Simulation summary

formula & symmetry & system & functional & remark & result \\
\hline
amorphous In-Ga-Zn oxide (In:Ga:Zn = 1:1:4) & - & O atom (bonded to 4 Zn; 3.55 Å from the defect) at an O vacancy (charge +2; the missing O was bonded to 2 Ga and 1 Zn; nearest metals Zn at 2.6 Å, Ga at 3.0 Å, Zn at 3.1 Å, Ga at 3.1 Å and In at 3.1 Å) & r2SCAN meta-GGA & such values missed their lab check; a learned potential made the glass; includes a lasting rearrangement of the glass & C_Q (e²qQ/h) of ¹⁷O -2.17 MHz; asymmetry parameter of the nuclear quadrupole interaction 0.59 \\
isolated Ta atom on pristine W$_2$N(001) (tetragonal, prototype β-Mo$_2$N) & - & - & r²SCAN+rVV10 & this method missed its lab check on metal adatoms; the adatom is metastable, as it's lower once it enters or rearranges the surface; the slab's magnetism may be an artefact; the surface is metastable, as it has a lower form & adatom adsorption energy, E$_{ads}$ = E(slab+atom) − E(slab) − E(atom) -6.721 eV \\
the reaction RhCl(PF3)2* + Al* → Rh(PF3)2* + AlCl* on Rh(211) & - & - & harmonic transition-state theory on RPBE//rev-vdW-DF2 & a bond is so stretched that an adsorbate may be little more than its pieces; the barrier may be far too high, as the path may not begin at the reactant's lowest pose; only an estimate, as no saddle converged & log10 of the forward rate constant in s⁻¹ at 200 °C, per site at unit coverages 8.1; log10 of the forward rate constant in s⁻¹ at 300 °C, per site at unit coverages 8.9; log10 of the forward rate constant in s⁻¹ at 400 °C, per site at unit coverages 9.5 \\
Ti substituting for one Al atom at a depth of 2.7 Å in Al-terminated γ-TiAl(110) & - & 4-atom cell indexing & rev-vdW-DF2 & this method missed its lab check on pure metals & formation energy of substitutional Ti on the Al site (referenced to the elemental solids) 0.98 eV; E$_{seg}$ (vs. equivalent site 5.5 Å deep, negative when this site is preferred) 0.06 eV \\
the reaction MoCp2* → Mo(cyclo[CCHCHCHCH])(Cp)* + H* on Si-terminated Mo3Si(110) & - & - & optB88-vdW//rev-vdW-DF2 & this method puts whole depositions too far uphill & reaction energy for separately adsorbed reactants and products -0.84 eV \\
the aqueous cleavage of the Si-O bond of Si(OH)2F-OSi(OH)3 (a cluster model of SiO2) by water (helped by NH4⁺) & - & 3 further explicit waters, etchant at 1 mol/L, associative path & r²SCAN-D4/SMD//B3LYP-D4 & this method missed its lab check; in ωB97M-V/SMD it lies below a neighboring minimum, so is no barrier from that side & G$_{rel}$ of the 4th TS (Si–O bond-breaking step, 25 °C, separated reactants as reference) 48.0 kJ mol⁻¹ \\
amorphous In2O3 & - & O atom (bonded to 3 In; 3.06 Å from the defect) at an O vacancy (charge 0; the missing O was bonded to 3 In; nearest metals In at 1.5 Å, In at 2.0 Å, In at 2.3 Å, In at 3.4 Å and In at 3.6 Å) & r2SCAN meta-GGA & such values missed their lab check; a learned potential made the glass; it may ionize in a larger cell & C_Q (e²qQ/h) of ¹⁷O 5.97 MHz; asymmetry parameter of the nuclear quadrupole interaction 0.55 \\
gas-phase dissociative ionization e⁻ + Ti(OMe)2 → Ti(OMe) + OCH3⁺ (rearranged) + 2 e⁻ & - & - & PBE0-D3(BJ)//ωB97X-D3(BJ) & not checked against measurements; a ground state's spin is unsure & reaction threshold energy from thermochemistry at 0 K 12.13 eV \\
transition state of the gas-phase reaction Hf(CH3)2Cp2 + SiH(NH2)3 → HfH(CH3)Cp2 + Si(CH3)(NH2)3 & - & singlet path; second reactant: a molecular model of a hydride on nitride; surface modeled: silicon nitride & ωB97X-D3(BJ) & - & Hf-C distance (breaking bond) 2.80 Å; MBO of the breaking Hf–C bond 0.19; Si-H distance (breaking bond) 1.71 Å; MBO of the breaking Si–H bond 0.37; length of the forming Hf–H bond 1.86 Å; forming-bond Hf-H Mayer BO 0.55 \\
amorphous SiO2 with 4.1 OH per nm² & - & O atom (in a molecule with no bond to the surface; bonded to C and Si; accepting an H bond from O) of intact adsorbed SiMe3(OEt), coverage 0.69 per nm² & r²SCAN ΔSCF on r²SCAN+rVV10 geometries & its lab check passed, but had no case like this; one small patch, and a learned potential made the glass; the surface is metastable, as it has a lower form & O 1s BE (vs. E$_{vac}$ of the adsorbate-free surface, one-point calibration to experiment) 537.58 eV; O 1s BE shift from the substrate signal -0.63 eV; initial-state part of BE(O 1s) − BE(substrate O 1s) -0.46 eV; ΔBE_final(O 1s) vs. substrate peak -0.17 eV \\
gas-phase dissociative ionization e⁻ + AlMeBr2 → AlBr2⁺ + CH3 + 2 e⁻ & - & - & r²SCAN-D4//ωB97X-D3(BJ) & not checked against measurements & reaction threshold energy from thermochemistry at 0 K 10.90 eV \\
the gas-phase dissociation W(CO)3(NH3)⁺ → W(CO)3 + NH3⁺ & - & - & ωB97M-V//ωB97X-D3(BJ) & not checked against measurements; far from the other functionals & ΔE$_{diss}$(0 K) 4.78 eV \\
Hf(OMe)4 adsorbed on hydroxylated monoclinic ZrO2(-111), with 4.5 bridging OH per nm² & - & coverage 0.75 per nm², intact & HSE06-D3//r²SCAN+rVV10 & not checked against measurements; counts from the monomer, though the vapour can be largely dimers; a bond of the surface opens & adsorption energy, negative when adsorption is favourable -4.27 eV \\
surface reaction MoBr$_2$(ads) + H(ads) → MoBr(ads) + HBr(ads) on Mo(321) & - & - & harmonic transition-state theory on optB88-vdW//rev-vdW-DF2 & the same calculation in rev-vdW-DF2 missed its lab check on barriers; the path may rise further; only an estimate, as no saddle converged & log10 of the forward rate constant in s⁻¹ at 200 °C, per site at unit coverages -18.2; log10 of the forward rate constant in s⁻¹ at 300 °C, per site at unit coverages -12.3; log10 of the forward rate constant in s⁻¹ at 400 °C, per site at unit coverages -8.1; log₁₀(k_−1/s⁻¹), reverse step, per site with θ = 1 for each reacting adsorbate, T = 300 °C 8.9 \\
atomic N adsorbed on bare anatase TiO2(101) & - & coverage 0.86 per nm² & rev-vdW-DF2//r²SCAN+rVV10 & not checked against measurements & adsorption energy, negative when adsorption is favourable -2.01 eV; ΔE$_{ads}$ relative to ½ N$_2$(g) 3.14 eV \\
dissociation of adsorbed AlH$_3$Cl into adsorbed AlH$_2$Cl and H on the Al/Ir-terminated IrAl(110) surface & - & - & rev-vdW-DF2 & this method puts whole depositions too far uphill; a bond is so stretched that an adsorbate may be little more than its pieces & reaction energy for separately adsorbed reactants and products -0.62 eV \\
Al in place of Zr at the 180° domain wall on (010) in polar orthorhombic (Pca21) ZrO2 & - & with the tetragonal pattern reversed and the polar layers in register, which is locally Pbca, charge -1, defect at (0, 0, 0) of the non-polar parent's cell, one defect per 54 Å² of wall & r²SCAN on r²SCAN+rVV10 geometries & not checked against measurements; uncorrected for its images' field, which can attract the wall & E$_{bind}$ (defect–wall, positive when attractive) 0.001 eV; absolute value of the defect energy difference between the two domains 0.025 eV \\
zinc-blende InSb & F-43m & P on In's site & HSE06 hybrid DFT & a further charge may be stable; this method missed its lab check & lowest stable charge state 0.00 e \\
amorphous In-Zn oxide (In:Zn = 1:1) & - & O atom (bonded to 2 In and 2 Zn; 3.38 Å from the defect) at an O vacancy holding one H (charge +1; as H on metal; the missing O was bonded to 1 In and 3 Zn; nearest metals Zn at 1.9 Å, Zn at 2.0 Å, Zn at 2.2 Å, In at 2.4 Å and Zn at 3.0 Å) & HSE06 on r²SCAN geometries & such values missed their lab check; a learned potential made the glass & C_Q (e²qQ/h) of ¹⁷O 3.42 MHz \\
the gas-phase dissociation PH(NH2) → P(NH2) + H & - & - & PBE0-D3(BJ)//ωB97X-D3(BJ) & not checked against measurements; a structure keeps a stray imaginary mode; a ground state's spin is unsure & bond dissociation energy D_0 3.15 eV \\
one Co adatom on Co(0001) with substitutional Ru at x = 0.25 in the first atomic layer & - & - & RPBE & the added element's arrangement is assumed & shortest distance to an Co atom at the most stable adsorption site 2.28 Å; perpendicular height over the clean surface's highest atom, in the most favorable site 1.62 Å; net Bader charge at the lowest-energy adsorption site 0.11 e; unsigned Hirshfeld spin moment of the adatom in its ground-state adsorption site 2.15 μB \\
ZB InP & - & B atom occupying a P lattice site, charge state -2, free-carrier scattering neglected & PBEsol (partly with r²SCAN force constants) + T-matrix and Boltzmann transport & the same calculation in r2SCAN missed its lab check on dopants that give free carriers; the defect's scattering is probably a little low & defect concentration giving Δκ$_L$/κ$_L$,0 = −10% at room temperature 1.2e+19 per cm³; defect concentration giving Δκ$_L$/κ$_L$,0 = −50% at room temperature 2.1e+20 per cm³ \\
the gas-phase reaction In(NEt2)3 + NH3 → In(NH2)(NEt2)2 + HNEt2 & - & - & CCSD(T)//PBE0-D3(BJ) & not checked against measurements & enthalpy of reaction at 298 K 1.4 kJ mol⁻¹ \\
gaseous TiCl3(OH) & - & name: trichloro(hydroxo)titanium & ωB97M-V//ωB97X-D3(BJ) & - & Ti 3d contribution to the orbital occupied by the extra electron at the optimized anion geometry 74 %; Cl 3p contribution to the orbital occupied by the extra electron at the optimized anion geometry 16 %; added-electron orbital character not attributable to occupied free-atom shells (geometry-optimized anion) 9 %; r.m.s. radius of the attached electron's orbital in the geometry-optimised anion 1.3 Å \\
amorphous In-Ga oxide (In:Ga = 3:1) & - & O atom (neighbours In at 2.11 Å (which has 4 O), In at 2.19 Å (6 O), In at 2.27 Å (6 O), In at 2.45 Å (5 O); 2.59 Å from the defect) at an O vacancy (charge +2; the missing O was bonded to 3 In; nearest metals In at 2.3 Å, In at 2.5 Å, In at 2.6 Å, In at 2.6 Å and Ga at 3.5 Å) & LAK ΔSCF on r²SCAN geometries & not checked against measurements; a learned potential made the glass; without the cell's charged background, about 0.2 eV higher per unit of positive charge & O 1s core-level shift (CLS) from the mean O binding energy in the pristine film 0.25 eV \\
additional O atom in a-WSi$_2$ & - & one simulated sample, most stable site, local environment of Si at 1.76, 1.77 and 1.77 Å, neglecting zero-point motion & PBEsol on rescaled r²SCAN geometries & not checked against measurements; a learned potential made the glass & incorporation energy per atom at the most stable site (triplet O$_2$ gas reference) -3.35 eV \\
a-InGaZnO$_4$ (cooling rate 270 K/ps) & - & O atom (bonded to 3 In and 1 Zn; 2.46 Å from the defect) at an O vacancy holding one H (charge -1; as H on metal; the missing O was bonded to 1 In, 1 Ga and 2 Zn; nearest metals Zn at 1.7 Å, Zn at 1.8 Å, Ga at 1.8 Å, In at 2.6 Å and Zn at 3.3 Å) & r2SCAN meta-GGA & not checked against measurements; a learned potential made the glass; it may ionize in a larger cell; metals trap two of the electrons, and in HSE06 such forms are almost never as stable as charge +1; without the cell's charged background, about 0.2 eV higher per unit of positive charge; with the core hole its sign may differ & O 1s binding energy shift without final-state effects, relative to the O average in the defect-free film 0.40 eV; ΔE$_B$(O 1s, initial state) with respect to the same site in the defect-free cell 0.18 eV \\
second intermediate in the aqueous cleavage of the Si-Si bond of SiH(SiH3)2-SiH3 (a cluster model of silicon) by water (helped by ethylenediamine) & - & 3 further explicit waters, etchant at 1 mol/L, associative path; at this point: with the bond broken and a new group on the center & ωB97M-V/SMD//B3LYP-D4 & - & charge of the central Si in Knizia's intrinsic atomic orbital scheme 0.71 e; IAO partial charge of the leaving silicon atom -0.30 e; Wiberg bond order (WBO) of the new silicon–oxygen bond 0.88 \\
H2S adsorbed on bare tetragonal SrTiO3(001), TiO2-ended & - & coverage 0.83 per nm², intact & r²SCAN+rVV10 & the real surface's reconstruction is left out & total Bader charge summed over the adsorbate atoms, net of nuclear charge 0.08 e; vacuum energy level shift on adsorption -0.33 eV \\
β-Si$_3$N$_4$ & - & defect pair of O at an interstitial site and a C atom occupying a Si lattice site, charge -1, spin 1/2, about C1 symmetry, nucleus: Si with 4 N at 1.71 to 1.74 Å, 1.71 Å from the atom with the most spin & DD-PBE0 on HSE06 geometries & this charge is never the stable one; the isotropic part lacks core polarization & A$_{iso}$(²⁹Si) 31.6 MHz; anisotropic HF interaction constant b for ²⁹Si (defined by A∥ = a + 2b) -1.27 MHz \\
an isolated pair of neutral S and Cs atoms & - & lowest electronic state found, classical scattering by the repulsive part of the potential, by centre-of-mass energy & scalar-relativistic PBE0 & not checked against measurements & transport cross-section σ$_{tr}$ at E = 100 eV 4.80 Å²; transport cross-section σ$_{tr}$ at E = 300 eV 2.83 Å²; transport cross-section σ$_{tr}$ at E = 1000 eV 1.38 Å²; transport cross-section σ$_{tr}$ at E = 3000 eV 0.657 Å² \\
anatase TiO$_2$ supercell of 16 formula units with 1 Al substituting for Ti and 1 F for O & - & most favorable arrangement found, cell and ions relaxed, space group Pm, axes referred to ideal anatase, a ≤ b & r²SCAN+rVV10 & this method missed its lab check & a-axis soft-mode frequency 257 cm⁻¹; frequency of the soft mode polarized along b 204 cm⁻¹; soft-mode frequency (E ∥ c) 322 cm⁻¹; proportion of the ionic dielectric response along a arising from the soft phonon 0.39; soft-mode dielectric strength normalised to the sum over all polar phonons (E ∥ b) 0.18; ratio of the soft-mode dielectric strength to the ionic permittivity along c 0.14 \\